First-principles data

Q: What does r²SCAN+D3(BJ) give for Al2 Mg2 Se5 (#164) (at 1 GPa)?
A: The computed direct band gap is 1.979 eV.

Q: What does AM05 give for Lu2 Ni2 O7 (#227)?
A: The computed direct band gap is 0.649 eV.

Task: estimate the HSE12s result for CaC2-II (on the lattice of EuC2).
Answer: computed direct band gap 4.393 eV

Task: estimate the r²SCAN result for F4 K1 O2 Os1 Rb1 (#8).
Answer: computed direct band gap 1.705 eV